According to DFT-r2SCAN, Li5Ca9(BO3)7F2 (P1) has an effective mass of electrons at an angle of 2° to the normal of the (100) plane of 0.44 mₑ, an effective electron mass at 15° to the ab-plane normal of 0.73 mₑ and an electron effective mass at 15° from the b axis of 0.74 mₑ.